DFT results

| Compound | Case | Theory | Remark | Maximum zone-center phonon frequency (no LO-TO splitting) [cm-1] |
|---|---|---|---|---|
| NiAs-type AuSn | (0001) biaxial strain, ε = +2.4% | PBEsol | without LO-TO splitting | 172 |